DFT results

[r2SCAN+rVV10] β-HgS in F-43m, (110) surface, ending in half a plane of HgS over HgS: average surface stress (fxx + fyy)/2 (positive in tension) = 0.4 N/m
[r2SCAN+rVV10] Ag2CdSiTe4 in No. 121, (001) surface, outermost layer half a layer of Ag, subsurface 2 Te: average surface stress (fxx + fyy)/2 (positive in tension) = 0.2 N/m
[r2SCAN meta-GGA] hcp Au in P63/mmc, (0001) surface, ending in Au over Au: average surface stress (fxx + fyy)/2 (positive in tension) = 2.6 N/m
[r2SCAN meta-GGA] PSc3 in No. 62, (100) surface, outermost layer Sc, subsurface P: average surface stress (fxx + fyy)/2 (positive in tension) = 1.4 N/m